DFT results

According to r²SCAN, Ba5Ho8Zn4O21 (space group I4/m) has an rms vibrational amplitude of barium along a single axis at T = 0 K of 0.036 Å, an rms vibrational amplitude of holmium along a single axis at T = 0 K of 0.029 Å, an rms vibrational amplitude of zinc along a single axis at T = 0 K of 0.039 Å and an rms vibrational amplitude of oxygen along a single axis at T = 0 K of 0.057 Å.
According to r2SCAN and r2SCAN+rVV10, PdSiTe3 (space group C2/m) has a high-frequency dielectric constant of 11.3, an ionic dielectric constant ε$_{ion}$ of 0.67, an index of refraction of 3.36, a refractive index anisotropy (Δn) of 0.838, a normal-incidence reflectance below the band gap of 0.293 and an optical polarizability of 27.5 Å³ per formula unit.
At the r²SCAN level, B13C2 (space group R-3m) shows a r.m.s. amplitude of thermal vibration of B along the c-axis at T = 298 K of 0.060 Å, a root mean square atomic displacement (B, ⊥ c, 298 K) of 0.060 Å, a r.m.s. amplitude of thermal vibration of C along the c-axis at T = 298 K of 0.058 Å and a root mean square atomic displacement (C, ⊥ c, 298 K) of 0.054 Å.
According to r²SCAN, double perovskite CaSr$_{2}$TeO$_{6}$ (T/K = 600) has a single-grain lattice thermal conductivity κ$_{l}$ (a axis, 100 nm grain) of 1.3 W m-1 K-1, a κ$_{L}$ along b in a single 100 nm grain of 1.2 W m-1 K-1 and a κ$_{L}$ ∥ c (within one 100 nm grain) of 1.4 W m-1 K-1.